Calculated properties

Q: What does PET-OMAD-S+D3(BJ) (machine-learned potential) give for Cu4Cl2IBr (space group I-4) (remark: without LO-TO splitting)?
A: The highest Γ-point phonon frequency is 258 1/cm.

Q: What does HSE06+D3(BJ) give for C12H18Cd2Cl4N6Se2 (space group P-1) (remark: without LO-TO splitting)?
A: The highest Γ-point phonon frequency is 3516 1/cm.